First-principles data

| compound | system | functional | remark | energy change on moving the solute from a substitutional site in bulk CuAl2 to the segregation site [eV] |
|---|---|---|---|---|
| W_Al at the (101)[010] symmetric tilt grain boundary in θ-CuAl2 | Al substitutional site, 1.4 Å off the boundary plane, 1 solute/0.92 nm² | r2SCAN | not checked against measurements; a lower structure of the clean boundary exists | -0.19 |